{"compound": "amorphous SiO2 surface bearing 4.1 OH groups per nm²", "system": "reaction O-H* + HfCp(NMe2)3 → O-Hf(C5H5)(NMe2)2* + HNMe2 (HfCp(NMe2)3 = (cyclopentadienyl)tris(dimethylamido)hafnium) at a full inhibitor layer of acetic acid (bound by AcOH + OH* → C2H3O2* + H2O; 3.4 per nm²), less one molecule per cell,, supercell area of 1.45 nm²", "method": "ωB97M-V//r²SCAN+rVV10", "remark": "not checked against measurements; from a constrained structure, not a true saddle; one patch of a glass that a learned potential made; the slab has a lower form", "transition-state level, with the zero of energy at the separated reactants [eV]": -0.49, "energy barrier with respect to the adsorbed state [eV]": 0.52, "increase in TS energy caused by the inhibitor, relative to the uninhibited surface, each at its best site [eV]": 1.22}
{"compound": "scission of surface-bound CCN into surface-bound CN and a carbon adatom on Ir(211)", "method": "r²SCAN+rVV10//rev-vdW-DF2", "remark": "not checked against measurements", "ΔE_rxn (species adsorbed separately) [eV]": -0.76}
{"compound": "polar o-Hf0.5Zr0.5O2 with 6.25% of the cations replaced by Er and 1.56% of the O sites left vacant as compensation", "system": "(111) layer biaxially strained by 0%, one Hf15Zr15Er2O63 quasirandom cell, no configurational averaging", "method": "r²SCAN+rVV10", "cell volume divided by the number of cation sites [Å³]": 33.85, "d_polar, anion average, referenced to fluorite sites [angstrom]": 0.272, "σin-plane, mean (+ tensile, − compressive) [GPa]": 0.2}
{"compound": "gas-phase reaction GaH2(OMe) → GaH(OMe) + H", "method": "a collision-limit estimate on ωB97M(2)//PBE0-D3(BJ)", "remark": "not checked against measurements", "log10 of an upper bound on the high-pressure rate constant in s⁻¹ at 200 °C": -20.1, "log10 of an upper bound on the high-pressure rate constant in s⁻¹ at 300 °C": -13.7, "log10 of an upper bound on the high-pressure rate constant in s⁻¹ at 400 °C": -9.1}
{"compound": "gas-phase reaction BiCl2(OEt) → BiCl2 + OEt", "method": "a collision-limit estimate on r²SCAN-D4//PBE0-D3(BJ)", "remark": "not checked against measurements", "log10 of an upper bound on the high-pressure rate constant in s⁻¹ at 200 °C": -6.8, "log10 of an upper bound on the high-pressure rate constant in s⁻¹ at 300 °C": -2.2, "log10 of an upper bound on the high-pressure rate constant in s⁻¹ at 400 °C": 1.1}
{"compound": "S_Si defect at a site 4.2 Å beneath the Ru/Si-terminated (110) surface of CsCl-structured RuSi", "method": "r²SCAN+rVV10 on rescaled rev-vdW-DF2 geometries", "remark": "the same calculation in rev-vdW-DF2 missed its lab check on pure metals", "substitution energy of S for Si (S referenced to gas-phase H2S minus H2, Si to solid Si) [eV]": 2.44}
{"compound": "clean (0001) facet of Ru", "system": "reaction Ru(EtCp)(NC4H4) → Ru(EtCp)* + NC4H4* (Ru(EtCp)(NC4H4) = (ethylcyclopentadienyl)(pyrrolyl)ruthenium) at a full inhibitor layer of bis(dimethylamino)dimethylsilane (bound by SiMe2(NMe2)2 → SiC6H17N2* + ½ H2; 1.9 per nm²), surface cell area 1.57 nm², p = 10 Pa", "method": "transition-state theory on rev-vdW-DF2//r²SCAN+rVV10", "remark": "not checked against measurements; from a constrained structure, not a true saddle; the inhibitors move aside, over an unknown barrier; the top may be a constrained point on the way into the layer; with estimated vibrations", "decadic logarithm of the rate coefficient in s⁻¹ for reaction out of the adsorbed state at 250 °C": -2.5}
{"compound": "clean (100)-oriented TiN surface", "system": "reaction [CH3O]* + Ru(EtCp)2 → EtCp* + [CH3O]Ru(EtCp)* (Ru(EtCp)2 = bis(ethylcyclopentadienyl)ruthenium) at a full inhibitor layer of trimethoxy(phenyl)silane (bound by SiPh(OMe)3 → SiC8H11O2* + CH3O*; 1.1 per nm²), less one molecule per cell,, supercell area of 1.78 nm²", "method": "optB88-vdW//r²SCAN+rVV10", "remark": "not checked against measurements; an unconfirmed saddle; its electronic state is in doubt", "transition-state level, with the zero of energy at the separated reactants [eV]": 1.40, "energy barrier with respect to the adsorbed state [eV]": 2.76}
{"compound": "missing O atom near the interface of amorphous Al2O3 with amorphous InGa3Zn2O8", "system": "5.1 Å into the amorphous Al2O3 from interface 2, total charge 0, reaction: the O vacancy + H2 → 2 H on its cations", "method": "r²SCAN+rVV10", "remark": "one path at one site in one model; the reactants have a lower arrangement; not checked against measurements", "initial-state energy on the reaction path, measured from the bare neutral site and isolated H2 [eV]": 0.45}
{"compound": "hydrogen-passivated Si0.5Ge0.5(100)-2×1 surface (one H on each dimer atom)", "system": "Hf atom (in Cl3Hf; bonded to 3 Cl, and to Si of the surface) of the adsorbed product of the step Si-H* + HfCl4 → Si-HfCl3* + HCl, surface concentration Γ = 0.82 nm⁻²", "method": "r²SCAN on r²SCAN+rVV10 geometries", "remark": "one random arrangement of the alloy; the product may have lower forms", "Q_Bader of Hf (ground state) [e]": 2.08}
{"compound": "polar o-Hf0.5Zr0.5O2 with 6.25% of the cations replaced by Ga and 1.56% of the O sites left vacant as compensation", "system": "(111) film, +2% biaxial strain, Hf15Zr15Ga2O63 SQS cell, single domain, axis 1 = long axis, axis 3 ∥ P (fluorite reference)", "method": "DFT-LDA", "remark": "not checked against measurements", "piezoelectric coefficient e31 [C/m²]": -1.70, "piezoelectric coefficient e32 [C/m²]": -1.70, "piezoelectric coefficient e15 [C/m²]": -0.25, "piezoelectric coefficient e24 [C/m²]": 0.89}
{"compound": "(-111) face of β-ZrF4", "system": "ligand transfer F* + SiCl4 → Cl* + SiFCl3, which hands Cl to a top Zr atom (originally bonded to 6 F), cell area 1.80 nm²", "method": "ωB97M-V//r²SCAN+rVV10", "remark": "r2SCAN+rVV10 missed its lab check on barriers", "reaction barrier with respect to the adsorbed reactant [eV]": 1.03, "relative energy of the transition state, with the separated reactants as zero [eV]": 0.47, "reverse activation energy from the adsorbed products [eV]": 1.12, "overall activation energy with desorption included, taken as the largest climb from any state to a later one [eV]": 1.03}
{"compound": "the reaction cyclo[CH(SiH)CHCHCHCH]* → cyclo[CH(Si)CHCHCHCH]* + H* on Sc/Si-terminated ScSi(010) (axes c < a < b)", "method": "r²SCAN+rVV10//rev-vdW-DF2", "remark": "the same calculation in rev-vdW-DF2 missed its lab check; the program warned about an electronic state", "forward activation barrier from the adsorbed reactant [eV]": 0.50}
{"compound": "CH3OH adsorbed on Rh(111) precovered with 3.0 CH2CHCH2 per nm²", "system": "1.01 nm² cell", "method": "rev-vdW-DF2", "remark": "this method missed its lab check on clean surfaces; it binds differently on the clean surface", "change in adsorbate binding energy from the clean surface (positive = weakened, negative = strengthened) [eV]": 0.18}
{"compound": "Al/Ir-terminated IrAl(110) with one Ir atom 4.4 Å below the surface replaced by P", "method": "rev-vdW-DF2", "remark": "this method missed its lab check on pure metals", "substitution energy E_sub with PH3 gas minus 3/2 H2 as the P reservoir and solid Ir as the Ir reservoir [eV]": 2.89}
{"compound": "wurtzite ZnO", "space_group": "P63mc, #186", "system": "missing O atom (V_O), total magnetization (μB): 1 for q = +1, 0 for q = 0", "method": "r²SCAN + one-dimensional multiphonon theory with HSE06 coupling", "remark": "one charge is never the lowest (negative U); from an extrapolated curve; other routes probably dominate; such values missed their lab check badly, and real capture can be far faster", "direct multiphonon hole capture cross-section at 300 K, charge state 0 [cm²]": 1.4e-19}
{"compound": "clean Mo(110) single-crystal surface", "system": "ordered monolayer of the thiol C6H5F9S (R-SH → RS* + ½ H2, R = 1H,1H,2H,2H-perfluorohexyl), coverage 3.58 molecules nm⁻², 1 per surface cell", "method": "BEEF-vdW on rev-vdW-DF2 geometries", "remark": "not checked against measurements", "monolayer formation energy per molecule from the uncoated substrate and the vapor (negative values favorable) [eV]": -2.62, "work function Φ of the uncoated substrate [eV]": 4.79}
{"compound": "Ge", "space_group": "Fd-3m, #227", "system": "constant hydrostatic P = −2 GPa, tension ∥ [100], other σij relaxed, σ and ε referenced to the state under P alone", "method": "r²SCAN", "ΔV/V0 at 15% tensile strain [%]": 10.3, "ΔV/V0 at 17.5% tensile strain [%]": 12.1, "ΔV/V0 at 20% tensile strain [%]": 14.0, "ΔV/V0 at 22.5% tensile strain [%]": 15.8, "ΔV/V0 at 25% tensile strain [%]": 17.8, "ΔV/V0 at 27.5% tensile strain [%]": 19.1}
{"compound": "gaseous WF5", "system": "name: tungsten pentafluoride", "method": "ωB97X-D3(BJ)", "zero-point energy EZP [eV]": 0.291, "lowest vibrational frequency in the harmonic approximation [cm⁻¹]": 37, "highest harmonic frequency ω_max [cm⁻¹]": 760}
{"compound": "Langmuir–Hinshelwood step acac(a) + HCOOH(a) → Hacac(a) + HCOO(a) over Ni(111)", "system": "Hacac: acetylacetone (enol), acac: acetylacetonate", "method": "r²SCAN+rVV10//rev-vdW-DF2", "remark": "the same calculation in rev-vdW-DF2 missed its lab check; the top lies below the separated reactants or products", "reaction barrier referenced to the separately adsorbed reactants [eV]": -0.14}
{"compound": "low-density amorphous InGaZnO4 (5.53 g/cm³)", "system": "O atom (bonded to 1 In, 1 Ga and 2 Zn; 3.23 Å from the defect) at an O vacancy holding one H (charge +1; as H on metal; the missing O was bonded to 2 In, 1 Ga and 1 Zn; nearest metals Ga at 1.8 Å, In at 2.2 Å, In at 2.6 Å, Zn at 3.6 Å and Zn at 3.7 Å)", "method": "HSE06 on r²SCAN geometries", "remark": "such values missed their lab check; a learned potential made the glass; includes a lasting rearrangement of the glass", "¹⁷O quadrupolar coupling constant C_Q [MHz]": -3.81}
{"compound": "α-Al2O3", "space_group": "R-3c", "system": "vacancy of O next to a vacancy of O, charge 0, atom: O with 4 Al at 1.85 to 1.99 Å, 2.5 Å from the defect", "method": "r²SCAN ΔSCF", "remark": "such values missed their lab check", "ΔEB(O 1s) relative to the perfect crystal [eV]": -0.18, "initial-state contribution to the O 1s core-level shift relative to the perfect crystal [eV]": 0.10, "core-hole screening component of the oxygen 1s XPS chemical shift vs. the defect-free crystal [eV]": -0.28}
{"compound": "fragmentation of adsorbed Ti(CH3)Cl2 into TiCl2 and CH3 adspecies on Al-terminated Al3Ti(110)", "method": "rev-vdW-DF2", "remark": "this method missed its lab check", "forward activation barrier from the adsorbed reactant [eV]": 0.53}
{"compound": "WSi2", "space_group": "I4/mmm", "system": "Mg migration by the interstitial mechanism", "method": "r²SCAN", "remark": "not checked against measurements", "migration barrier within the (001) plane [eV]": 2.51, "upper limit on the migration energy for diffusion in all three dimensions [eV]": 3.95}
{"compound": "Sc(Me-amd)2 adsorbed on Al/Sc-terminated Al3Sc(111)", "system": "Me-amd: N,N'-dimethylacetamidinate", "method": "optB88-vdW//rev-vdW-DF2", "remark": "the same calculation in rev-vdW-DF2 missed its lab check", "formation energy (reference phases: Sc(s), CH4(g), NH3(g), H2(g)) [eV]": 3.89}
{"compound": "clean (110) facet of W", "system": "reaction [C6H5N]H* + Mo(NtBu)2(NMe2)2 → [C6H5N]Mo(NtBu)2(NMe2)* + HNMe2 (Mo(NtBu)2(NMe2)2 = bis(tert-butylimido)bis(dimethylamido)molybdenum) at a full inhibitor layer of aniline (bound by aniline → C6H6N* + ½ H2; 2.0 per nm²), surface cell area 1.48 nm², p = 10 Pa", "method": "transition-state theory on optB88-vdW//r²SCAN+rVV10", "remark": "not checked against measurements; from a constrained structure, not a true saddle; with estimated vibrations", "log10 of the net rate per site in s⁻¹ at 150 °C, ignoring competing reactions": 4.0, "log10 of the net rate per site in s⁻¹ at 250 °C, ignoring competing reactions": 2.5, "log10 of the net rate per site in s⁻¹ at 350 °C, ignoring competing reactions": 1.1}
{"compound": "amorphous HfO2 surface bearing 6.7 OH groups per nm²", "system": "reaction O-H* + PCl3 → O-PCl2* + HCl, supercell area of 1.19 nm²", "method": "ωB97M-V//r²SCAN+rVV10", "remark": "not checked against measurements; one patch of a glass that a learned potential made; other bonds change too", "reaction energy from the separated reactants to the separated products [eV]": -0.34}
{"compound": "aqueous cleavage of the Si-Si bond of SiH(OH)-SiH2 in the ring SiH(OH)(SiH2)3 (a cluster model of amorphous silicon) by water", "system": "3 additional explicit water molecules, pure water, direct pathway without an adduct", "method": "PBE0-D3(BJ)/SMD//B3LYP-D4", "remark": "this method missed its lab check", "relative Gibbs energy of the pre-reactive complex (25 °C, separated reactants as zero) [kJ mol⁻¹]": 12.0, "G(TS1) − G(separated reactants) for Si–O formation, Si–Si cleavage and H transfer at 25 °C [kJ mol⁻¹]": 64.8, "Gibbs energy with respect to the infinitely separated reactants of the intermediate with the bond cleaved and a new group attached to the centre at 25 °C [kJ mol⁻¹]": 21.8, "ΔG(TS2, 2 H transfers) vs. separated reactants at 25 °C [kJ mol⁻¹]": 22.1, "free energy of the product complex with respect to the isolated reactants at 25 °C [kJ mol⁻¹]": -110.9}
{"compound": "CH2NH2* decomposition to CH2* + NH2* on an Ni-terminated δ-Ni2Si(100) slab with axes labelled so that b < a < c", "method": "harmonic transition-state theory on r²SCAN+rVV10//rev-vdW-DF2", "remark": "the same calculation in rev-vdW-DF2 missed its lab check on barriers", "log10 of the forward rate constant in s⁻¹ at 200 °C": 1.4, "log10 of the forward rate constant in s⁻¹ at 300 °C": 3.6, "log10 of the forward rate constant in s⁻¹ at 400 °C": 5.1, "log10 of the site-normalized backward rate constant in s⁻¹ at unit coverages, 300 °C": -0.2}
{"compound": "β-Si3N4(0001) with NH2 and NH coverages of 6.0 and 6.0 nm⁻²", "system": "band of the twist of NH2 bonded to two Si (mixed with the Mo-N stretch of N bonded to Mo and Si; Si-N stretch of N bonded to Mo and Si; the lower in wavenumber of 2 such; one mode per cell) at the reacting site after the step N-MoF5* + NH3 → N-MoF4(NH2)* + HF (earlier: MoF6 binds at N-H and loses F as HF; one surface proton had also moved), simulation cell of 1.5 nm²", "method": "r²SCAN+rVV10", "remark": "the product may have lower forms", "relative contribution of the named vibration to the band [%]": 36}
{"compound": "F-terminated β-Ga2O3(010) (11.6 F/nm²)", "system": "ligand transfer F* + Zn(C2H5)2 → C2H5* + ZnF(C2H5), which hands C2H5 to a top Ga atom (originally bonded to 3 F and 2 O), cell area 1.37 nm²", "method": "r²SCAN+rVV10", "remark": "not checked against measurements; its electronic state is in doubt; the surface is metastable, as it has a lower form", "adsorption energy E_ads prior to reaction, with negative values for exothermic adsorption [eV]": -0.91}
{"compound": "gas-phase dissociation Br2⁻ → Br⁻ + Br", "system": "parent molecule: bromine", "method": "ωB97M-V//ωB97X-D3(BJ)", "remark": "not checked against measurements", "D(0 K) [eV]": 1.17}